Calculated properties

Formula  Case  Functional  Remark  Result
gas-phase ion-pair formation e⁻ + ScMe → Sc⁺ + CH3⁻ + e⁻  -  ωB97M-V//ωB97X-D3(BJ)  not checked against measurements; spin-contaminated  thermodynamic energy threshold E$_{thr}$ at 0 K 8.68 eV
bare Ru(0001) versus amorphous SiO2 with 4.1 OH per nm²  initial uptake of dicarbonyl(cyclopentadienyl)(ethyl)ruthenium after the inhibitor acetylacetone (enol) (100 Pa; a full layer wherever it stays), precursor at 10 Pa  transition-state theory on r2SCAN+rVV10 (no better than guessing on published processes)  this method missed its lab check on sticking probabilities; first steps on ideal surfaces, not a film's selectivity; one patch of a glass that a learned potential made; the slab has a lower form; this approach missed its lab check on selectivity; uptake on Ru(0001) may be too high; uptake on SiO2 is rough  log10 of the relative uptake rate on Ru(0001) versus SiO$_{2}$ at 150 °C -7.0; log10 of the relative uptake rate on Ru(0001) versus SiO$_{2}$ at 250 °C -6.0; log10 of the relative uptake rate on Ru(0001) versus SiO$_{2}$ at 350 °C -5.3
gas-phase reaction TeH → Te + H  -  PBE0-D3(BJ)  spin-orbit coupling is treated only roughly  enthalpy of bond dissociation at 298 K 270.8 kJ mol⁻¹; entropy change of the reaction at 298 K and 1 bar 85 J/(mol K)
amorphous multicomponent oxide with In, Ga and Zn cations in a mole ratio of 10:1:1  O atom (bonded to 4 In; to 3 In without the defect; 3.98 Å from the defect) at an O vacancy holding one H (charge -1; as H on metal; the missing O was bonded to 3 In and 1 Zn; nearest metals In at 1.7 Å, In at 2.0 Å, In at 2.3 Å, In at 3.5 Å and In at 3.9 Å)  DFT (r2SCAN)  not checked against measurements; a learned potential made the glass; it may ionize in a larger cell; metals trap two of the electrons, and in HSE06 such forms are almost never as stable as charge +1; without the cell's charged background, about 0.2 eV higher per unit of positive charge; with the core hole its sign may differ  initial-state ΔBE(O 1s) vs. the O mean in the defect-free film 0.02 eV; defect-induced initial-state shift in the O 1s binding energy of the same atom 0.03 eV